Calculations on Ti$_3$Ni$_7$Al$_5$ in R3m with GGA-PBE yield a rigidity modulus of 53.9 GPa and a Young's modulus (Y) of 144 GPa.
With GGA-PBE, we obtain for NaBH$_4$ in F-43m a rigidity modulus of 6.8 GPa and a Young's modulus (Y) of 18 GPa.
With r²SCAN, we obtain for YNiAl$_4$ in Cmcm a rigidity modulus of 66.9 GPa and a Young's modulus (Y) of 164 GPa.
Calculations on xenotime-type ScPO$_4$ with GGA-PBE yield a rigidity modulus of 76.9 GPa and a Young's modulus (Y) of 196 GPa.
Calculations on Nb$_2$C$_2$H in P6$_3$/mmc with r²SCAN yield a rigidity modulus of 160 GPa and a Young's modulus (Y) of 406 GPa.
With r²SCAN, we obtain for ZrCoZnAl$_4$ in P4/mmm a rigidity modulus of 87 GPa and a Young's modulus (Y) of 211 GPa.
Calculations on CaIr$_4$Zn$_2$Ge$_2$ in Immm with r²SCAN yield a rigidity modulus of 58 GPa and a Young's modulus (Y) of 157 GPa.
With r²SCAN, we obtain for Ta$_2$FePtSn$_2$ in P-4m2 a rigidity modulus of 81 GPa and a Young's modulus (Y) of 211 GPa.
Calculations on Fe$_2$Ni$_5$Si in P4/mmm with r²SCAN yield a rigidity modulus of 97 GPa and a Young's modulus (Y) of 252 GPa.
With r2SCAN+U, we obtain for Fe$_2$(TeO$_3$)$_3$ in P6$_3$/m a rigidity modulus of 16.8 GPa and a Young's modulus (Y) of 42 GPa.
With r²SCAN, we obtain for VMo$_3$H$_4$ in P6$_3$/mmc a rigidity modulus of 98 GPa and a Young's modulus (Y) of 259 GPa.
With r²SCAN, we obtain for CaNi$_4$Ge$_3$ in P4/mmm a rigidity modulus of 41 GPa and a Young's modulus (Y) of 110 GPa.
Calculations on KScF$_4$ in Cmcm with r²SCAN yield a rigidity modulus of 23 GPa and a Young's modulus (Y) of 58 GPa.
With r2SCAN+rVV10, we obtain for Rb$_4$HgAs$_2$ in R-3m a rigidity modulus of 6.9 GPa and a Young's modulus (Y) of 18 GPa.
With r²SCAN, we obtain for S-phase MgCuAl$_2$ a rigidity modulus of 53 GPa and a Young's modulus (Y) of 132 GPa.
Calculations on CrCuGa in P6$_3$/mmc with r²SCAN yield a rigidity modulus of 73 GPa and a Young's modulus (Y) of 182 GPa.
Calculations on MnMo$_2$N$_3$ in P6$_3$/mcm with r²SCAN yield a rigidity modulus of 129 GPa and a Young's modulus (Y) of 335 GPa.
With GGA-PBE, we obtain for CaNi$_2$Si in P6$_3$/mmc a rigidity modulus of 39 GPa and a Young's modulus (Y) of 101 GPa.
Calculations on Heusler Ru$_2$MnSn with r²SCAN yield a rigidity modulus of 109 GPa and a Young's modulus (Y) of 277 GPa.
Calculations on PaNSe in P4/nmm with r2SCAN+rVV10 yield a rigidity modulus of 79.6 GPa and a Young's modulus (Y) of 200 GPa.
Calculations on Sc$_2$NiIr$_5$B in I4mm with r²SCAN yield a rigidity modulus of 120.8 GPa and a Young's modulus (Y) of 311 GPa.
With r²SCAN, we obtain for cubic CsSrCl$_3$ (nonmagnetic calculation) a rigidity modulus of 12 GPa and a Young's modulus (Y) of 30 GPa.
With r²SCAN, we obtain for NbAuAl in P4$_1$22 a rigidity modulus of 87 GPa and a Young's modulus (Y) of 224 GPa.
Calculations on Ca2SiB7 in Pmc21 with r²SCAN yield a rigidity modulus of 102 GPa and a Young's modulus (Y) of 245 GPa.